| Formula | System | Method | Remark | Average ICOHP per intact As–Ga backbond prior to modification, for raised surface As coordinated to 2 added H [eV] | Mean post-modification ICOHP of the unbroken back bonds to gallium for a lifted surface arsenic atom bonded to 2 of the added hydrogen atoms [eV] |
|---|---|---|---|---|---|
| H-adsorbed GaAs(110) (θ = 17.7 H/nm², initially adsorbate-free surface) | A = 1.35 nm² per surface cell | r2SCAN+rVV10 | a rebuilt layer, which a real surface needn't reach; from a provisional projection | -5.55 | -4.50 |